amorphous multicomponent oxide with In, Ga and Zn cations in a mole ratio of 1:1:2, O atom (bonded to 1 In, 1 Ga and 2 Zn; 2.65 Å from the defect) at an O vacancy with one H 3.1 Å away (charge -1; as H on metal; the missing O was bonded to 1 In, 1 Ga and 2 Zn; the metals nearest to the vacant site are In at 1.7 Å, In at 2.1 Å, Zn at 2.2 Å, Ga at 2.7 Å and Zn at 3.2 Å) / DFT (r2SCAN) (remark: such values missed their lab check; a learned potential made the glass; metals trap two of the electrons, and in HSE06 such forms are almost never as stable as charge +1; includes a lasting rearrangement of the glass) / oxygen-17 quadrupolar coupling C_Q: 3.23 MHz / quadrupole asymmetry parameter η: 0.43
amorphous In-Ga oxide (In:Ga = 1:5), O atom (bonded to 3 Ga; 2.75 Å from the defect) at an O vacancy (charge 0; the missing O was bonded to 3 Ga; nearest metals Ga at 1.5 Å, Ga at 1.8 Å, Ga at 2.4 Å, Ga at 2.9 Å and In at 3.6 Å) / DFT (r2SCAN) (remark: such values missed their lab check; a learned potential made the glass) / oxygen-17 quadrupolar coupling C_Q: 5.14 MHz / quadrupole asymmetry parameter η: 0.54
amorphous multicomponent oxide with In, Ga and Zn cations in a mole ratio of 2:1:2, O atom (bonded to 2 In and 2 Zn; to 2 In and 1 Zn without the defect; 3.90 Å from the defect) at interstitial H (charge -1; as a hydroxyl; nearest metals In at 2.6 Å, In at 2.7 Å, Ga at 2.7 Å, In at 2.8 Å and In at 3.0 Å) / LAK on r2SCAN geometries (remark: such values missed their lab check; a learned potential made the glass; it may ionize in a larger cell; metals trap two of the electrons, and in HSE06 such forms are almost never as stable as charge +1; includes a lasting rearrangement of the glass) / oxygen-17 quadrupolar coupling C_Q: 3.22 MHz
amorphous multicomponent oxide with In, Ga and Zn cations in a mole ratio of 10:1:1, O atom (bonded to 3 In and 1 Ga; 3.03 Å from the defect) at an O vacancy holding two H (charge +2; as one H on metal and a hydroxyl; the missing O was bonded to 2 Ga and 1 Zn; nearest metals Ga at 1.8 Å, Zn at 1.9 Å, Ga at 2.8 Å, Ga at 3.2 Å and In at 3.5 Å) / LAK on r2SCAN geometries (remark: such values missed their lab check; a learned potential made the glass) / oxygen-17 quadrupolar coupling C_Q: 3.16 MHz
gallium zinc oxide (amorphous, 1 Ga per 2 Zn), O atom (bonded to 4 Zn; 2.94 Å from the defect) at an O vacancy (charge 0; the missing O was bonded to 1 Ga and 3 Zn; nearest metals Ga at 1.4 Å, Zn at 2.0 Å, Zn at 2.4 Å, Zn at 2.5 Å and Ga at 3.4 Å) / LAK on r2SCAN geometries (remark: such values missed their lab check; a learned potential made the glass; includes a lasting rearrangement of the glass) / oxygen-17 quadrupolar coupling C_Q: 2.39 MHz
indium zinc oxide (amorphous, 5 In per 1 Zn), O atom (bonded to 3 In and 1 Zn at 2.01 to 2.24 Å), quenched, defect-free, sample ID 5 / r2SCAN with semicore states (remark: such values missed their lab check; a learned potential made the glass) / oxygen-17 quadrupolar coupling C_Q: 3.00 MHz
amorphous multicomponent oxide with In, Ga and Zn cations in a mole ratio of 2:1:3, O atom (bonded to 1 In and 3 Zn at 1.97 to 2.14 Å), quenched, defect-free, sample ID 6 / r2SCAN with semicore states (remark: such values missed their lab check; a learned potential made the glass) / oxygen-17 quadrupolar coupling C_Q: 2.82 MHz
amorphous In-Ga oxide (In:Ga = 1:2), O atom (bonded to 2 In and 1 Ga; 2.94 Å from the defect) at interstitial H (charge -1; as H on metal; nearest metals Ga at 1.7 Å, In at 2.1 Å, Ga at 2.5 Å, Ga at 3.1 Å and Ga at 3.4 Å) / DFT (r2SCAN) (remark: such values missed their lab check; a learned potential made the glass; usually not the lowest form at this charge) / oxygen-17 quadrupolar coupling C_Q: 3.99 MHz / quadrupole asymmetry parameter η: 0.29
amorphous Ga-Zn oxide (Ga:Zn = 1:1), O atom (bonded to 2 Ga and 1 Zn; 3.16 Å from the defect) at an O vacancy holding two H (charge +2; as one H on metal and a hydroxyl; the missing O was bonded to 2 Ga and 1 Zn; nearest metals Ga at 1.9 Å, Ga at 1.9 Å, Ga at 3.5 Å, Zn at 3.8 Å and Ga at 3.8 Å) / LAK on r2SCAN geometries (remark: such values missed their lab check; a learned potential made the glass; includes a lasting rearrangement of the glass) / oxygen-17 quadrupolar coupling C_Q: 6.05 MHz
amorphous multicomponent oxide with In, Ga and Zn cations in a mole ratio of 1:4:1, O atom (of a hydroxyl; neighbours Ga at 1.97 Å (which has 4 O), Ga at 2.04 Å (4 O), Zn at 2.09 Å (4 O); H at 1.002 Å; 1.0 Å from the defect) at interstitial H (charge -1; as a hydroxyl; nearest metals Ga at 2.3 Å, Zn at 2.6 Å, Ga at 2.6 Å, In at 2.8 Å and Zn at 2.9 Å) / LAK on r2SCAN geometries (remark: such values missed their lab check; a learned potential made the glass; metals trap two of the electrons, and in HSE06 such forms are almost never as stable as charge +1; includes a lasting rearrangement of the glass) / oxygen-17 quadrupolar coupling C_Q: -4.63 MHz / quadrupole asymmetry parameter η: 0.73
amorphous multicomponent oxide with In, Ga and Zn cations in a mole ratio of 5:1:6, O atom (bonded to 1 In and 3 Zn at 1.91 to 2.05 Å), quenched, defect-free, sample ID 7 / r2SCAN with semicore states (remark: such values missed their lab check; a learned potential made the glass) / oxygen-17 quadrupolar coupling C_Q: -2.97 MHz
indium gallium oxide (amorphous, 2 In per 1 Ga), O atom (bonded to 3 In; 3.47 Å from the defect) at an O vacancy (charge 0; the missing O was bonded to 2 In and 1 Ga; nearest metals In at 1.9 Å, In at 2.1 Å, Ga at 2.2 Å, In at 3.6 Å and In at 3.6 Å) / LAK on r2SCAN geometries (remark: such values missed their lab check; a learned potential made the glass; it may ionize in a larger cell) / oxygen-17 quadrupolar coupling C_Q: 3.76 MHz